SiHF$_{3}$ adsorbed on the Pt(111) surface | rev-vdW-DF2 (remark: some starts fell apart, so it may be short-lived) | d(F–Si) in the adsorbate 1.59 Å | d(Si–H) in the adsorbate 1.47 Å
β-Si$_{3}$N$_{4}$, silicon-site germanium paired with silicon-site hafnium, charge -1, spin 1/2, about C1 symmetry, nucleus: Si with 4 N at 1.68 to 1.78 Å, 2.89 Å from the atom with the most spin, the higher in isotropic coupling's size of 2 such | PBEsol on HSE06 geometries (remark: this charge is never the stable one) | spin-up minus spin-down electron count in the atom's Voronoi cell 0.107 electrons
MFM capacitor at V = 0 (film: Pca21 HfO$_{2}$ (001), both electrodes: ZrN (111) with Zr termination), thickness: 8 cation planes, electrodes: ZrN (B1) strained to the film, model: abrupt single-domain, P reference: cubic fluorite | LDA on r2SCAN+rVV10 geometries (remark: not checked against measurements; the electrode is strained by up to 6.9%) | out-of-plane E-field in the film (negative if depolarizing) -1.9 MV/cm
rutile TiO2 (P42/mnm), Al on Ti's site next to interstitial H, charge -1, spin 1/2, about C1 symmetry, nucleus: O with 3 Ti at 1.88 to 2.04 Å, 2.04 Å from the atom with the most spin | r2SCAN on HSE06 geometries | ¹⁷O quadrupolar coupling constant C$_{Q}$ 1.22 MHz | spin-up minus spin-down electron count in the atom's Voronoi cell 0.010 electrons